DFT results

When PdAg (P-6m2, No. 187) is calculated with r²SCAN (remark: without LO-TO splitting), the highest phonon wavenumber at q = 0 (without LO–TO splitting) is 195 1/cm.
We ran PBEsol+DMFT on half-Heusler NbRuSb (F-43m) and found that its calculated band gap is 0.41 eV.